Computed values

(101) surface of α-cristobalite SiO2 with 4.9 Q³ silanols/nm², band of the C-C stretch of CH bonded to two C and Ru (mixed with the bend of CH bonded to two C and Ru; the higher in wavenumber of 2 such; 2 modes per cell) at the reacting site before the step O-Ru(C5H5)(CO)2* + H2O → O-Ru(OH)(CO)2* + CpH (earlier: RuCpEt(CO)2 binds at O-H and loses Et as C2H6), 1.6 nm² supercell by GGA-PBEsol (remark: such values missed their lab check in r2SCAN+rVV10) → intensity-weighted mean harmonic frequency 1355 1/cm